Computed values

When C in 10 nm of Ga20In16N36 is calculated with HSE06 with charge correction, with the valence edge from PBE+U shifted to HSE06, the defect level (VBM = 0) is 0.9144 eV. When a layer of Ga17In19N36 10 nm thick containing carbon impurities is calculated with VASP (PBE+U), the defect level (VBM = 0) is 0.7935 eV, the decimal logarithm of the non-radiative Shockley–Read–Hall lifetime is -6.72 s and the log₁₀ of the internal quantum efficiency ηi at J = 10 A/cm² is 1.77 %. We ran VASP (HSE06 on PBE+U geometries) on 700-nm-thick Sr-containing Ga19In17N36 with a background doping of 1 × 10¹⁷ cm⁻³ and found that its defect level (VBM = 0) is 0.7932 eV, its decimal logarithm of the non-radiative Shockley–Read–Hall lifetime is -9.47 s, its VOC is 1.17 V and its log10 of the dark current density is -13.8 A/cm². We ran VASP (PBE+U) on Ca in 5 nm of Ga18In18N36 and found that its defect level (VBM = 0) is 0.5029 eV, its electron capture barrier height is 0.299 eV, its decimal logarithm of the non-radiative Shockley–Read–Hall lifetime is -6.05 s and its internal quantum efficiency at 1000 A/cm² is 38.1 %.